According to r²SCAN+rVV10, Tl₄La₃PuS₈ [R-3m] has a formation energy of -1.7 eV per atom.
According to r²SCAN, PuCuSbH [P3m1] has a formation energy of -0.6 eV per atom.
At the r²SCAN level, Ti₃NiRh₂Ga₃ [P-62m] shows a formation energy of -0.7 eV per atom.
According to r²SCAN+rVV10, C₁₆H₁₆ [P-4n2] has a formation energy of 0.0 eV per atom.